thortveitite (Sc2Si2O7) (space group C2/m), Re(Sc) defect, sublattice concentration 1/8 by TASK => total spin magnetic moment of the cell 2 Bohr magnetons, largest on-site spin moment 1.902 Bohr magnetons
InGaZnO4 (space group R3m), Fe(In) defect, sublattice concentration 1/4 by r²SCAN+rVV10 => total spin magnetic moment of the cell 5 Bohr magnetons, largest on-site spin moment 4.111 Bohr magnetons